Simulation summary

With r²SCAN+rVV10, we obtain for one K atom on free-standing monolayer 1H-MoS2 with two S vacancies, one in each face and as close as they can be (at the transition state for passing through) a perpendicular distance from the mid-plane of the sheet of 0.00 Å, a Bader charge of K of 0.57 e, a Hirshfeld spin moment of K of 0.02 Bohr magnetons, a total magnetisation of 1 Bohr magnetons, a r_min(K–Mo) of 2.49 Å and a r_min(K–S) of 3.10 Å.
Calculations on a freestanding (100) thin film (t = 0.77 nm) of Ir (space group Fm-3m, #225) (4 atomic layers thick, top surface covered by an ordered nitrogen overlayer at 6.7 atoms nm⁻², T = 300 K, current ∥ [001]) with DFT (r2SCAN) (remark: not checked against measurements) yield a conductance per unit width in the ballistic limit of 12.8 G₀/nm, a Sharvin conductance per unit area of 1.28 ×10¹⁵ S/m², a ballistic conductance per area normalized to the bulk value of 0.635, a fraction of bulk conductivity at the same constant scattering time of 0.396 and a ballistic conductance normalized to the clean-film value in the same crystallographic direction of 0.575.
Calculations on wurtzite-structure ZnO containing 25 at.% lithium and 25 at.% boron relative to total cations (zero stress, one Zn24Li12B12O48 special quasirandom structure (SQS)) with r²SCAN+rVV10 yield an effective CN of O of 1.9 and an average length of bonds to O of 1.555 Å.
Calculations on the gas-phase reaction e + SnCl2(NH3) → SnCl(NH3) + Cl⁺ + 2e with B2GP-PLYP-D3(BJ)//ωB97X-D3(BJ) (remark: not checked against measurements) yield a reaction threshold energy from thermochemistry at 0 K of 17.02 eV.
When AlRh (Pm-3m) is measured, a = 2.986 Å (CsCl type). With DFT (r2SCAN), we obtain for AlRh (space group Pm-3m, #221) a cell parameter a of 2.976 Å.
Calculations on a surface O atom (bonded to Zn, and to Zr of the adsorbate; 0.5 Å above the adsorbate-free surface's top heavy atom) beside the adsorbed product of the step O-H* + ZrCl4 → O-ZrCl3* + HCl on hydroxylated (0001) surface of wurtzite ZnO with 5.6 bridging OH groups per nm² (surface coverage 0.92 nm⁻²) with r²SCAN on r²SCAN+rVV10 geometries (remark: the slab has an unscreened polarization field; the product may have lower forms) yield a ground-state Bader charge of O of -1.16 e and a Bader charge on O in the core-hole state, including the charge of the hole of -0.72 e.
Calculations on the metal atom (of those within 4 Å) whose 1s level changes most at an O vacancy (charge +2) in amorphous InGaZnO4 of low density (4.75 g/cm³) with HSE06 on r²SCAN geometries (remark: such values missed their lab check; a learned potential made the glass; some sites include a lasting rearrangement of the glass) yield a mean absolute ⁶⁷Zn quadrupolar coupling constant C_Q over 10 sites where that atom is Zn of 49.5 MHz, a lowest absolute value of C_Q(⁶⁷Zn) across 10 Zn-occupied sites of 15.3 MHz, a maximum magnitude of the ⁶⁷Zn quadrupolar coupling constant C_Q over 10 sites where that atom is Zn of 58.3 MHz, a 1σ width of the distribution of zinc-67 quadrupolar coupling (C_Q) magnitudes over 10 Zn sites of 12.5 MHz, a mean abs(C_Q) of ⁷¹Ga for 8 sites with Ga as that atom of 34.7 MHz and a ⁷¹Ga nuclear quadrupole coupling constant C_Q (smallest absolute value, 8 sites with Ga in that position) of 11.9 MHz.
With r²SCAN+rVV10, we obtain for tetrakis(ethylmethylamido)hafnium adsorbed on Cu(100) (clean surface) (1.01 nm² periodic slab model) (remark: crowded by its periodic images) a nearest-neighbor distance from the molecule's Hf to surface Cu of 2.91 Å, a nearest-neighbor distance from the molecule's N to surface Cu of 2.11 Å, a maximum fractional increase in the molecule's Hf-N bond length upon adsorption of 6 % and a sum of the Bader net atomic charges over the adsorbed molecule of -0.01 e.
Calculations on the gas-phase dissociative electron attachment e⁻ + SnMe3(CH2Ph) → SnMe3⁻ + CH2Ph with ωB97M-V//ωB97X-D3(BJ) (remark: not checked against measurements) yield a reaction threshold energy from thermochemistry at 0 K of 0.98 eV.
Calculations on an isolated pair of neutral F and Xe atoms (lowest electronic state found, relative to the separate atoms) with scalar-relativistic CCSD(T) (remark: not checked against measurements) yield a two-body interaction energy at 1.8 Å separation of 1.263 eV, a two-body interaction energy at 2 Å separation of 0.216 eV and a two-body interaction energy at 2.2 Å separation of -0.071 eV.
Calculations on the gas-phase dissociative ionization e⁻ + ZnMe(NHtBu) → ZnMe + NHtBu⁺ (rearranged) + 2 e⁻ with ωB97M-V//ωB97X-D3(BJ) (remark: not checked against measurements) yield a reaction threshold energy from thermochemistry at 0 K of 8.29 eV.
Calculations on Ru_Rh at the 1/2⟨110⟩ edge dislocation in Rh (space group Fm-3m, #225) (b = 1/2⟨110⟩, ξ ∥ ⟨112⟩, (111) glide plane, defect repeated periodically every 9.3 Å along the line) with r²SCAN on PBEsol geometries (remark: this method missed its lab check in other metals; only the best place tried, as it's hardly bound or is repelled) yield a defect–dislocation binding energy, positive for attraction of 0.02 eV.